First-principles data

| crystal | system | functional | remark | result |
|---|---|---|---|---|
| clean Ru(0001) | reaction [C2H3O2]* + Ru(PhEt)(Et-chd) → [C2H3O2]Ru(PhEt)* + Et-chd (Ru(PhEt)(Et-chd) = (1-ethyl-1,4-cyclohexadiene)(ethylbenzene)ruthenium) at a full inhibitor layer of acetic acid (bound by AcOH → C2H3O2* + ½ H2; 7.6 per nm²), in-plane cell area 1.57 nm² | optB88-vdW//r2SCAN+rVV10 | not checked against measurements; a higher saddle may lie on the way; from a constrained structure, not a true saddle | E_TS relative to the separated reactants 2.61 eV; ΔE‡ (from the adsorbed state) 3.29 eV |
| C vacancy near the interface of SiO2 on 4H-SiC(11-20) | on the 4H-SiC side, 3.8 Å from interface 1, site with 4 Si nearest neighbors | HSE06 | one site in one model; a metastable level; this method missed its lab check | Fermi level above the amorphous SiO2 VBM at which charge states -1 and -2 have equal formation energy 5.22 eV; trap level (-1/-2) below E_C of a-SiO2 2.25 eV |
| the gas-phase dissociative ionization e⁻ + IrH(CO)2 → IrH(CO) + CO⁺ + 2 e⁻ | - | CCSD(T)//ωB97X-D3(BJ) | not checked against measurements | minimum energy thermochemically required for the reaction at 0 K 15.95 eV |
| a-InGaZnO4 at a low density of 4.75 g/cm³ | In atom (with a share of the trapped electrons; neighbours O at 2.12, 2.14 and 2.19 Å; nearest metal Zn at 2.57 Å; 3.12 Å from the defect) at interstitial H (charge -1; as a hydroxyl; nearest metals Zn at 2.6 Å, In at 2.7 Å, Ga at 2.7 Å, Zn at 2.8 Å and Ga at 2.9 Å) | r2SCAN ΔSCF | not checked against measurements; a learned potential made the glass; metals trap two of the electrons, and in HSE06 such forms are almost never as stable as charge +1; includes a lasting rearrangement of the glass; without the cell's charged background, about 0.2 eV higher per unit of positive charge | E_B(In 3d) − ⟨E_B(In 3d, defect-free film)⟩ -0.33 eV |
| m-phase HfO2 (P21/c), uncompensated V_O site fraction 6.25% | Hf32O60 cell at its equilibrium lattice parameters | r2SCAN+rVV10 | not checked against measurements | total energy relative to the ferroelectric orthorhombic phase (Pca21) -30.6 meV per formula unit |
| CH2CHCHCCH2* ⟶ CH2CCHCCH2* + H* at the Si-terminated (011) facet of PtSi (lattice constants b < a < c) | - | r2SCAN+rVV10//rev-vdW-DF2 | not checked against measurements | energy of reaction with all species adsorbed separately 0.55 eV |
| additional copper atom in an amorphous Si-rich SiN:H matrix with 13 atomic percent hydrogen | in charge state +1, mean value across supercells | r2SCAN | the glass is a bond-switching model | N↑ − N↓ in the initial state of migration 0 Bohr magnetons; d_NN(Cu) in the initial state of migration 1.96 Å; host strain energy at the start of the migration path 0.52 eV |
| W in place of one Si atom 5.4 Å below the Sc-terminated ScSi(010) surface | axes c < a < b | r2SCAN+rVV10 on rescaled rev-vdW-DF2 geometries | the same calculation in rev-vdW-DF2 missed its lab check on pure metals; run without spin, though it may be magnetic | energy to replace one silicon atom with tungsten using the elemental solids as reservoirs 4.03 eV |
| low-cristobalite SiO2 (101) facet terminated by single silanols at 4.9/nm² | C atom (in C9H24N3Zr; bonded to 3 H and N; 3.3 Å above the adsorbate-free surface's top heavy atom) of the adsorbed product of the step O-H* + Zr(NEtMe)4 → O-Zr(NEtMe)3* + HNEtMe, adsorption density 0.61 nm⁻² | r2SCAN+rVV10 | the product may have lower forms | bonded C–H distance 1.10 Å; bonded C–N distance 1.45 Å |
| wurtzite ZnO containing 66.7 at.% magnesium relative to total cations | Mg32Zn16O48 SQS (one configuration), (0001) film strained biaxially by -1%, homogeneous +P to -P or reverse switching through the layered hexagonal structure | r2SCAN | the same calculation in r2SCAN+rVV10 missed its lab check; real films switch at far lower fields | forward intrinsic coercive field (maximum-slope estimate from the switching path) 26.7 MV/cm; ideal coercive field from the steepest point of the switching energy profile, backward 26.7 MV/cm |
| vacant O site near the interface of the HfO2/SiO2 stack on the (001) face of Si | 0.9 Å deep in a-SiO2 on the lower Si(001) face, interface 4, 2 Si neighbours | HSE06 | one site in one model; this method missed its lab check | Fermi contact coupling of 29Si at the atom carrying the most spin, charge state +1 -393.9 MHz |
| Mn substituting for Co at the Σ11 (113)[1-10] symmetric tilt grain boundary in fluorite CoSi2 | 1.07 at/nm² of solute | PBEsol | the functionals differ on the solute's moment | Mn impurity moment 0.93 Bohr magnetons |